Calculated properties

Ge3C in P3m1 was studied in GFN1-xTB (tight binding), where its density of states within about 0.4 eV of the Fermi energy equals 0.142 states/eV per atom.